{"compound": "Mg11Al2O2(NH)2(CN2)9Cl2", "space_group": "P-3m1", "method": "r²SCAN+rVV10", "magnetization M [μB/atom]": 0.00}
{"compound": "MgRhCuSn", "space_group": "F-43m", "method": "r2SCAN", "theoretical density [g/cm^3]": 8.19, "energy above the lowest-energy combination of other phases [meV/atom]": 89, "atomisation energy per atom [eV atom⁻¹]": 3.90, "total density of states (TDOS) at E_F [per eV per atom]": 0.39}
{"compound": "Ga3SiCN3", "space_group": "Pm", "method": "HSE06", "theoretical energy gap [eV]": 3.85}
{"compound": "HoPt3", "space_group": "Pm-3m", "method": "r2SCAN", "bulk modulus [GPa]": 194}